At the r²SCAN level, a neutral vacancy on the Zn sublattice (V_{Zn}) in LaCu2Zn2 (I4/mmm, no. 139) (25-atom cell) shows an average outward relaxation of the first-neighbor shell around the defect of -0.052 Å and a greatest distance moved by any host atom of 0.271 Å.
At the r²SCAN level, a neutral vacancy on the Te sublattice (V_{Te}) (site 3 of 3) in Pb6SeTe5 (Pmmm, no. 47) (24-atom cell) shows an average outward relaxation of the first-neighbor shell around the defect of -0.136 Å and a greatest distance moved by any host atom of 0.517 Å.
According to r²SCAN, a neutral vacancy on the Ti sublattice (V_{Ti}) in Mg2TiRh4In (P4/mmm, no. 123) (32-atom cell) has an average outward relaxation of the first-neighbor shell around the defect of 0.040 Å and a greatest distance moved by any host atom of 0.088 Å.
According to r²SCAN, a neutral P-on-Rh antisite in MoRhP (Pnma) (24-atom cell) has an average outward relaxation of the first-neighbor shell around the defect of -0.046 Å and a greatest distance moved by any host atom of 0.352 Å.
At the HSE level, a neutral Al antisite on the Ga site (Al_{Ga}) (site 3 of 4) in Ga4AlAsSb4 (Imm2, no. 44) (50-atom cell) shows an average outward relaxation of the first-neighbor shell around the defect of 0.009 Å and a greatest distance moved by any host atom of 0.009 Å.
According to r²SCAN, a neutral P-on-In antisite (site 2 of 3) in In7GaP8 (Fmm2) (32-atom cell) has an average outward relaxation of the first-neighbor shell around the defect of -0.099 Å and a greatest distance moved by any host atom of 0.202 Å.
At the r²SCAN level, a neutral Au vacancy (next to 4 Ag and 8 Au) in VAu6Ag (P4/mmm) (32-atom cell) shows an average outward relaxation of the first-neighbor shell around the defect of -0.045 Å and a greatest distance moved by any host atom of 0.076 Å.
At the r²SCAN level, a neutral vacancy on the C sublattice (v_{C}) (site 1 of 3) in VTi3C3N (R3m, no. 160) (32-atom cell) shows an average outward relaxation of the first-neighbor shell around the defect of 0.068 Å and a greatest distance moved by any host atom of 0.070 Å.